With PBE+U, we obtain for V2Ni2AgO8 (vanadium nickel silver oxide) [P2_1/c] an enthalpy of formation of -1.7 eV per atom.

Calculations on TiNbSi4 (titanium niobium silicide) [F222] with DFT-r2SCAN (remark: doubtful: it includes the strain energy of another functional's geometry) yield an enthalpy of formation of -0.5 eV per atom.